| Compound | Symmetry | System | Theory | Result |
|---|---|---|---|---|
| UCdO4 | R-3m | +3% biaxial strain in the (0001) plane | r²SCAN | min. optical phonon freq. at Γ (imag. as negative) 89.14 1/cm; mean clamped-ion dielectric constant 6.255; long-wavelength refractive index n∞ averaged over polarisation directions 2.501; double refraction (ne − no) -0.265 |
| AgCu3 | Pmmn | - | GGA-PBEsol | min. optical phonon freq. at Γ (imag. as negative) 66.74 1/cm |